{"compound": "(110)-oriented thortveitite-type scandium pyrosilicate surface", "system": "15.2 Å thin film", "method": "PBEsol", "electron affinity [eV]": 3.14}
{"compound": "(100)-oriented GaAlTeO6 surface", "space_group": "P-421m, no. 113", "system": "4.6 Å thin film", "method": "r2SCAN", "electron affinity [eV]": 5.79}
{"compound": "trisodium bismuthide", "system": "film with its surfaces parallel to the (10-10) planes, thickness ~9 Å, Li replacing the outermost Na atoms", "method": "HSE06", "electron affinity [eV]": 3.29}
{"compound": "InGa2Se3", "system": "sheet", "method": "LDA", "remark": "doubtful", "electron affinity [eV]": 4.36}
{"compound": "(100)-oriented Ga3P2As surface", "space_group": "I-4m2, no. 119", "system": "7.8 Å thin film", "method": "LDA", "electron affinity [eV]": 4.39}
{"compound": "InScO3 (indium scandium oxide)", "space_group": "C2/m, no. 12", "system": "(100)-oriented surface, 11.5 Å thin film", "method": "AM05", "electron affinity [eV]": 4.02}
{"compound": "(11-20)-oriented ordered Sn0.25Si0.75 surface", "space_group": "R3m, no. 160", "system": "6.1 Å thick hydrogen-passivated film", "method": "PBEsol", "electron affinity [eV]": 3.29}
{"compound": "ordered Al0.5In0.25Ga0.25Se", "system": "isolated sheet", "method": "AM05", "remark": "doubtful", "electron affinity [eV]": 3.80}
{"compound": "GaBiSb6Se4Te8", "system": "sheet", "method": "PBEsol", "remark": "doubtful", "electron affinity [eV]": 4.67}
{"compound": "(11-20)-oriented Sn4PbS3Te2 surface", "space_group": "R3m, no. 160", "system": "6.5 Å thin film", "method": "PW91", "electron affinity [eV]": 3.80}
{"compound": "GeSb2SeTe3", "space_group": "Cm", "system": "sheet, 1 layer", "method": "LDA", "remark": "doubtful", "electron affinity [eV]": 4.55}
{"compound": "KAlTe2 (potassium aluminum telluride)", "space_group": "I4/mcm, no. 140", "system": "(101)-oriented surface, 10.7 Å thin film", "method": "HSE06@PBE", "electron affinity [eV]": 2.56}
{"compound": "(11-20)-oriented Al2CS surface", "space_group": "R3m, no. 160", "system": "6.9 Å thin film", "method": "PBEsol", "electron affinity [eV]": 3.81}
{"compound": "ZrSnS4", "space_group": "P2/m", "system": "sheet, 1 layer", "method": "rSCAN", "electron affinity [eV]": 6.34}
{"compound": "α-stannous oxide", "system": "isolated sheet, 3L", "method": "LDA", "electron affinity [eV]": 4.13, "experiment": "SnO (P4/nmm): electron affinity = 3.8 eV (printed film about 4 nm thick, UPS)"}
{"compound": "(100)-oriented ordered Sc0.75Ga0.25N surface", "space_group": "I4/mmm, no. 139", "system": "6.7 Å thin film", "method": "PBE", "electron affinity [eV]": 2.81}
{"compound": "InS", "space_group": "P63/mmc", "system": "sheet, 1 layer", "method": "r2SCAN+rVV10", "electron affinity [eV]": 4.35}
{"compound": "Mg4H2O5", "space_group": "P-3m1, no. 164", "system": "isolated sheet, number of layers: 1", "method": "r2SCAN+rVV10", "electron affinity [eV]": 0.60}
{"compound": "dilithium telluride", "system": "film with its surfaces parallel to the (111) planes, thickness ~11 Å, Na replacing the outermost Li atoms", "method": "HSE03", "electron affinity [eV]": 1.16}
{"compound": "(10-10)-oriented wurtzite mercuric telluride surface", "system": "15.9 Å thin film", "method": "PBEsol", "electron affinity [eV]": 4.63, "experiment": "HgTe (F-43m): electron affinity = 5.5 eV"}
{"compound": "(11-20)-oriented ordered In0.5Al0.5P0.5Sb0.5 surface", "space_group": "R3m, no. 160", "system": "8.5 Å thin film", "method": "PBEsol", "electron affinity [eV]": 4.08}
{"compound": "(001)-oriented m-zirconium oxide surface", "system": "5.2 Å thin film", "method": "PBE", "electron affinity [eV]": 3.21, "experiment": "ZrO2 (phase not stated): electron affinity = 2.4 eV"}
{"compound": "InSbS2Te", "system": "sheet", "method": "LDA", "remark": "doubtful", "electron affinity [eV]": 5.36}
{"compound": "tungsten disulphide", "system": "isolated sheet", "method": "HSEsol", "electron affinity [eV]": 3.65}
{"compound": "boron nitride", "system": "C_N defect in a sheet, with 11.1% carbon", "method": "PBEsol", "electron affinity [eV]": 5.13}
{"compound": "MoSTe", "system": "sheet", "method": "rSCAN", "remark": "doubtful", "electron affinity [eV]": 4.91}
{"compound": "InGaAlAs3 (indium gallium aluminum arsenide)", "space_group": "Imm2, no. 44", "system": "(100)-oriented surface, 8.3 Å thin film", "method": "TPSS", "electron affinity [eV]": 3.93}
{"compound": "gallium monosulfide", "space_group": "P-6m2, no. 187", "system": "isolated sheet, number of layers: 1", "method": "PBE+D3(BJ)", "electron affinity [eV]": 3.77}
{"compound": "CsNa2BO3", "system": "film with its surfaces parallel to the (100) planes, thickness ~9 Å, Se replacing the outermost O atoms", "method": "PBE0@PBE", "electron affinity [eV]": 1.16}
{"compound": "(001)-oriented β-TaNO surface", "system": "7.6 Å thin film", "method": "LDA", "electron affinity [eV]": 5.42}
{"compound": "GaBP2", "space_group": "R3m", "system": "(11-20) surface, 7.0 Å film", "method": "PBE", "electron affinity [eV]": 4.60}
{"compound": "(11-20)-oriented ordered Ga0.4Al0.6As surface", "space_group": "Cm, no. 8", "system": "4.0 Å thin film", "method": "LDA", "electron affinity [eV]": 3.76}